ThFeAsN [No. 129] / r²SCAN / EFG V$_{zz}$ (As) -2.02 ×10²¹ V/m² / As quadrupolar asymmetry parameter η$_{Q}$ 0.31 / magnitude of the As quadrupole coupling constant 15.2 MHz / highest As NQR frequency 7.72 MHz / EFG V$_{zz}$ (N) 0.85 ×10²¹ V/m² / N quadrupolar asymmetry parameter η$_{Q}$ 0.34
PoCl$_{6}$F$_{2}$ [No. 2] / r2SCAN+rVV10 / minimum Cl–Cl interatomic distance 2.01 Å / nearest-neighbour bond length d(Po–F) 2.24 Å / nearest-neighbour bond length d(Po–Cl) 2.55 Å
Li$_{4}$RuTcO$_{6}$ [No. 5] / r²SCAN / m$_{h}$* (∥ b) 22 m₀ / hole eff. mass (12° from ab-plane normal) 29 m₀ / hole effective mass at 12 degrees from the crystallographic a direction 43 m₀
Ba$_{2}$CaZn$_{3}$ [No. 65] / r²SCAN / mean Bader effective charge Q$_{B}$ of Ba 1.02 e / mean Bader effective charge Q$_{B}$ of Ca 1.29 e / mean Bader effective charge Q$_{B}$ of Zn -1.11 e
Cu$_{6}$InGe [No. 187] / r²SCAN / EFG V$_{zz}$ (Ge) -2.23 ×10²¹ V/m² / Ge quadrupolar asymmetry parameter η$_{Q}$ 0.00 / magnitude of the Ge quadrupole coupling constant 10.6 MHz / highest Ge NQR frequency 1.76 MHz
Cu4ScS4 [I-42m] / r²SCAN / Cu 3d contribution to N(E$_{F}$) in states per eV per Cu atom 0.68 / Sc 3d contribution to N(E$_{F}$) in states per eV per Sc atom 0.38 / S 3p contribution to N(E$_{F}$) in states per eV per S atom 0.61
Ba3Sb2 [R-3c] / r2SCAN+rVV10 / theoretical smallest direct gap 1.36 eV / bandgap calculated with spin–orbit coupling (SOC) 1.19 eV
Ba$_{2}$PdPH [No. 11] / r2SCAN+rVV10 / number of electrons in occupied 1s states per H atom 1.4 / occupied H 1s band centre relative to the VBM -4.73 eV